DFT results

## ZrHf3S8 [No. 12]
PBE+D3(BJ) results
shortest S–neighbor distance in the first coordination shell: 2.539 Å
longest S–X distance (X = first-shell neighbor): 2.556 Å